Crystal  Case  Theory  Remark  Result
Si(100)-(2×1), with one H on each dimer atom  etch step (*Si)2(*SiH)Si• + CHF3(g) → (*Si)2(*SiH)SiF + CHF2(g) (the dangling bond taking F from CHF3), 1.18 nm² cell  transition-state theory on RPBE//r2SCAN+rVV10  r2SCAN+rVV10 missed its lab check on barriers; semilocal DFT tends to lower or remove radicals' barriers  log10 of the reaction rate per free site in s⁻¹ from the gas phase at 1 Torr and 25 °C -16.9; log10 of the reaction rate per free site in s⁻¹ from the gas phase at 1 Torr and 250 °C -8.3; log10 of the reaction rate per free site in s⁻¹ from the gas phase at 1 Torr and 600 °C -3.5
α-cristobalite SiO2(101) with 4.9 single silanols per nm²  reaction O-Cu(hfac)* + N2H4 → O-Cu(NHNH2)* + Hhfac (co-reactant's ligand exchange; following O-H* + Cu(hfac)2 → O-Cu(hfac)* + Hhfac; the grafted Cu is bonded to one O of the surface), 1.63 nm² cell  transition-state theory on RPBE//r2SCAN+rVV10  r2SCAN+rVV10 missed its lab check on barriers  log10 of the reaction rate per free site in s⁻¹ from the gas at 1 Torr and 300 °C -3.3; log10 of the reaction rate per free site in s⁻¹ from the gas at 1 Torr and 400 °C -2.6; log10(k/s⁻¹) from the adsorbed state at 100 °C -2.5; log10(k/s⁻¹) from the adsorbed state at 200 °C 0.9; log10(k/s⁻¹) from the adsorbed state at 300 °C 3.1; log10(k/s⁻¹) from the adsorbed state at 400 °C 4.6
(0001) face of β-Si3N4 bearing 6.0 NH2 and 6.0 NH per 100 Å²  reaction N-H* + SiMe2Cl2 → N-SiMe2Cl* + HCl (first ligand exchange), A_cell = 1.50 nm²  transition-state theory on HSE06-D3(BJ)//r2SCAN+rVV10 with a CCSD(T) cluster correction  r2SCAN+rVV10 missed its lab check on barriers  log10 of the reaction rate per free site (s⁻¹) from the gas phase at 1 Torr and 100 °C -4.4; log10 of the reaction rate per free site (s⁻¹) from the gas phase at 1 Torr and 200 °C -3.6; log10 of the reaction rate per free site (s⁻¹) from the gas phase at 1 Torr and 300 °C -3.0; log10 of the reaction rate per free site (s⁻¹) from the gas phase at 1 Torr and 400 °C -2.6; log10(k/s⁻¹) from the adsorbed state at 100 °C 2.0; log10(k/s⁻¹) from the adsorbed state at 200 °C 4.0
H-covered Ge(001)-2×1  reaction Si3H8(g) + H* → Si2H5* + SiH4(g) (exchange with a surface group; the molecule's Si atom gives one of its own H atoms to the leaving group, and takes the surface's) at a surface Sn atom next to Ge, 2.56 nm² cell  transition-state theory on RPBE//r2SCAN+rVV10  not checked against measurements; a lower path may exist  log10 of the reaction rate per free site in s⁻¹ from the gas at 1 Torr and 300 °C -16.7; log10 of the reaction rate per free site in s⁻¹ from the gas at 1 Torr and 400 °C -14.0; log10 of the reaction rate per free site in s⁻¹ from the gas at 1 Torr and 500 °C -11.9